Calculated properties

| Formula | Symmetry | Case | Theory | Remark | Result |
|---|---|---|---|---|---|
| Al3Ru2 | I4/mmm | Al-site As (As(Al)) (next to 9 Al and 5 Ru), 1 in 27 | GGA-PBEsol | - | substitution energy E_sub 0.29 eV |
| AlCsTe2 | C2/c | Te-site P (P(Te)), 1 in 24 | HSE | - | cell length a 8.424 Å; unit-cell parameter b 13.50 Å; c-axis length 6.530 Å; average distance from the dopant site to its 2 nearest neighbors 2.355 Å; ΔV_atom/V_atom -0.519 % |
| Bi2Sb2Ga2Te9 | - | sheet | LDA | - | VBM depth below vacuum 5.27 eV |
| CuLaO3 | R-3c | Cu-site Hg (Hg(Cu)), 1 in 8 | BEEF-vdW | - | average DOS within approximately ±0.4 eV of the Fermi level 0.272 states/eV per atom |
| CoPS | Pca2_1 | - | SevenNet-0 (machine-learned potential) | - | bulk modulus K 126 GPa |
| As2In5Sb3 | C2/m | neutral Sb-on-In antisite defect (Sb(In)) (site 1 of 3), 30-atom cell | HSE | - | average DOS within approximately ±0.4 eV of the Fermi level 0.420 states/eV per atom |
| FePt5(110) | P4/mmm | 7.7 Å film | r²SCAN | doubtful | average DOS within approximately ±0.2 eV of the Fermi level 0.974 states/eV per atom |
| LaSc2O4 | I41/amd | Mo substituting for Sc, 1 in 8 | r²SCAN | doubtful | largest on-site spin moment 1.025 μB |
| Mo2Ti3Zn(101) | P4/mmm | 12.0 Å film | AM05 | doubtful: the average over energy may be far from the value at the Fermi level itself, and can even change the other way | average DOS within approximately ±0.2 eV of the Fermi level 1.091 states/eV per atom |
| Al2As4In3Sb | C2 | - | HSE | - | computed largest spacing between adjacent energy levels near the Fermi level 0.877 eV; computed energy separation between the highest filled and lowest empty states 0.877 eV |
| AlB2-type B2Nb | - | B-site Br (Br(B)), 25% Br | SCAN | - | average DOS within approximately ±0.4 eV of the Fermi level 0.482 states/eV per atom |
| RuSeTe(001) | P2_13 | 12.3 Å film | PET-MAD-S 1.6 (machine-learned potential) | - | surface energy γ 0.96 J/m2 |